Calculated properties

## Hf2ON2 [P1]
r²SCAN results
effective hole mass 15° away from the [011] direction: 2.0 m₀
effective hole mass 18° away from the [110] direction: 2.5 m₀
effective hole mass 16° away from the [101] direction: 3.9 m₀